First-principles data

When BaCaSmAgO5 (Pmc21, no. 26) is calculated with HSE06 hybrid DFT (remark: 4f levels left out), the computed band gap is 2.29 eV.
When CuAg3Au2 (C2/m, no. 12) is calculated with r2SCAN meta-GGA, the ΔH_f is -0.02 eV per atom.
When Li16Zn8Ge8O31(O2) (P1, no. 1) is calculated with HSE06 hybrid DFT, the computed band gap is 4.24 eV.
When a (001) slab of YCoSi2 (Cmcm, no. 63) (no spin) is calculated with r2SCAN meta-GGA, the E_vac − E_F is 4.11 eV.
We ran r2SCAN meta-GGA on Ta4NbRe5 (I4/mmm, no. 139) and found that its ΔH_f is -0.48 eV per atom.
When Zn3Ga6AlGe3N13 (P63) is calculated with r2SCAN meta-GGA, the bulk modulus B is 188 GPa.
When a (01-1) slab of CsAlAs2SeS4 (P1, no. 1) is calculated with r2SCAN meta-GGA (remark: perhaps lowered by a distortion), the surface energy is 0.40 J m-2.
We ran r2SCAN+rVV10 on V_Se× in Cs2PbSe2 (P21/c, no. 14) and found that its vacancy-induced change in total magnetic moment is 0.00 μ_B.
When a (111) slab of CuAu (Pmma, no. 51) is calculated with r2SCAN meta-GGA, the E_vac − E_F is 4.87 eV.
When AgTaF8 (Pbcn) is calculated with HSE06 hybrid DFT, the computed band gap is 2.87 eV.
When MgCd2ZnO4 (Imma, no. 74) is calculated with r2SCANh, the computed smallest direct gap is 1.82 eV, the computed band gap with SOC is 1.82 eV, the density ρ is 7.04 g/cm³ and the formation energy ΔE_cp relative to the most competing phases is 78 meV per atom.
When vanadium monosulfide (VS) (Cmcm, no. 63) is calculated with HSE06 hybrid DFT, the computed band gap is 2.45 eV.